Relaxed structures from a DFT study of the aqueous oxidation of the Si-Si bond of Si(OH)3-SiH(SiH3)2 (a cluster model of silicon) by peracetic acid; 3 further explicit waters, multistep oxidation

They can include metastable forms and fragments. Learned potentials proposed many of the starting structures.

The reactants' complex (2 C, 20 H, 9 O and 4 Si atoms, singlet), relaxed in B3LYP-D4 in a continuum of water:
35
pbc="F F F"
O -1.087 1.018 -1.127
Si 0.117 0.06 -1.721
O 0.193 -1.397 -0.977
O -0.36 -0.1 -3.298
Si 2.213 1.081 -1.508
Si 1.941 3.383 -1.865
Si 3.167 0.735 0.608
O -2.556 -0.439 2.202
O -1.748 -1.615 2.093
C -0.431 -1.375 2.267
C 0.342 -2.657 2.235
O 0.034 -0.269 2.457
O -0.658 2.129 1.236
O -2.126 -2.787 -0.934
O -3.3 -0.348 -0.324
H -0.92 1.478 -0.252
H -0.625 -1.965 -0.949
H 0.121 -0.734 -3.851
H 3.127 0.522 -2.544
H 1.093 3.948 -0.782
H 1.273 3.649 -3.168
H 3.247 4.095 -1.855
H 4.589 1.171 0.6
H 2.444 1.535 1.63
H 3.119 -0.698 0.998
H -2.908 -0.366 1.26
H 1.303 -2.476 1.736
H -0.214 -3.456 1.73
H 0.539 -2.96 3.276
H -0.466 1.325 1.768
H 0.168 2.637 1.239
H -2.167 -3.357 -0.151
H -2.7 -2.017 -0.716
H -4.159 0.018 -0.586
H -2.605 0.231 -0.727

The products' complex (2 C, 20 H, 9 O and 4 Si atoms, singlet), relaxed in B3LYP-D4 in a continuum of water:
35
pbc="F F F"
O 0.626 -2.341 -0.893
Si 1.551 -1.558 0.189
O 0.808 -1.35 1.618
O 1.928 -0.043 -0.305
Si -0.557 -1.53 2.54
Si -2.373 -2.281 1.245
Si -1.061 0.517 3.583
O 2.867 -2.515 0.358
O -1.18 1.522 -0.552
C -0.539 2.326 0.122
C -1.098 3.64 0.581
O 0.711 2.124 0.491
O -0.905 -0.602 -2.231
O 0.891 -0.014 -4.23
O 3.066 0.265 -2.64
H -0.001 -1.778 -1.421
H 0.193 -0.246 -3.57
H 2.39 0.094 -1.191
H -0.265 -2.54 3.595
H -2.111 -3.614 0.64
H -2.681 -1.314 0.161
H -3.564 -2.39 2.13
H -1.991 0.269 4.718
H -1.721 1.454 2.639
H 0.173 1.162 4.107
H 3.508 -2.31 1.056
H -2.191 3.643 0.494
H -0.789 3.852 1.614
H -0.682 4.434 -0.062
H -1.816 -0.856 -2.446
H 1.096 1.257 0.142
H 0.952 -0.784 -4.815
H -0.979 0.165 -1.611
H 2.311 0.187 -3.281
H 3.431 1.153 -2.776

An intermediate (2 C, 20 H, 9 O and 4 Si atoms, singlet), relaxed in B3LYP-D4 in a continuum of water:
35
pbc="F F F"
O 0.202 0.612 1.544
Si 0.139 0.607 -0.142
O -0.626 2.204 -0.217
O -1.262 -0.062 -0.805
Si 1.998 1.27 -1.459
Si 3.99 0.127 -1.001
Si 1.4 0.878 -3.691
O 1.059 -0.991 -0.276
O 0.358 -2.228 0.113
C 0.586 -2.609 1.378
C -0.005 -3.96 1.654
O 1.203 -1.934 2.184
O -2.834 2.484 0.937
O -3.869 0.675 -0.575
O -1.94 1.314 3.047
H -2.618 2.046 1.836
H -1.906 2.439 0.434
H -1.212 -1.016 -0.962
H 2.245 2.736 -1.308
H 3.948 -1.251 -1.56
H 4.232 0.024 0.463
H 5.169 0.815 -1.598
H 2.462 1.282 -4.652
H 1.136 -0.573 -3.89
H 0.159 1.619 -4.051
H -0.042 2.934 0.033
H -0.682 -4.285 0.855
H -0.532 -3.926 2.618
H 0.825 -4.679 1.741
H -3.399 1.812 0.417
H -1.13 0.993 2.566
H -2.953 0.319 -0.713
H -4.36 -0.034 -0.131
H 0.684 -0.156 1.91
H -2.425 0.514 3.303

An intermediate (2 C, 20 H, 9 O and 4 Si atoms, singlet), relaxed in B3LYP-D4 in a continuum of water:
35
pbc="F F F"
O -0.815 -1.5 1.467
Si -0.199 -0.603 0.205
O -1.564 -1.383 -0.833
O 0.905 -1.339 -0.816
Si -0.907 1.601 -0.257
Si 0.91 3.056 -0.526
Si -2.211 2.33 1.549
O 1.044 0.272 1.202
O 1.826 -0.509 2.16
C 3 -0.946 1.675
C 3.844 -1.541 2.761
O 3.318 -0.851 0.502
O -4 -1.221 0.155
O -1.673 -0.882 -3.389
O 0.977 -0.327 -3.413
H 1.549 -0.872 -3.975
H -2.497 -1.313 -0.462
H 1.828 -1.142 -0.55
H -1.746 1.644 -1.489
H 0.496 4.321 -1.197
H 1.497 3.414 0.792
H 1.976 2.434 -1.356
H -1.407 2.284 2.8
H -2.702 3.723 1.367
H -3.4 1.453 1.738
H -1.612 -1.192 -1.828
H 4.335 -2.445 2.377
H 3.257 -1.768 3.659
H 4.623 -0.805 3.019
H -4.045 -0.524 0.831
H -4.647 -0.951 -0.518
H -1.87 -1.685 -3.895
H -0.719 -0.682 -3.571
H -0.411 -1.327 2.33
H 1.043 -0.724 -2.513

A reactant or product on its own (10 H, 4 O and 4 Si atoms, singlet), relaxed in B3LYP-D4 in a continuum of water:
18
pbc="F F F"
O -1.655 1.625 1.043
Si -0.328 0.925 1.692
O 0.828 2.032 1.36
O -0.474 0.598 3.287
O -0.012 -0.519 1.026
Si 0.192 -1.301 -0.431
Si -1.615 -0.803 -1.853
Si 2.237 -0.637 -1.385
H -2.514 1.19 1.144
H 1.736 1.866 1.654
H -0.637 1.332 3.899
H 0.217 -2.757 -0.133
H -2.911 -1.046 -1.165
H -1.547 -1.661 -3.067
H -1.563 0.621 -2.276
H 2.478 -1.396 -2.641
H 2.198 0.814 -1.706
H 3.366 -0.884 -0.449
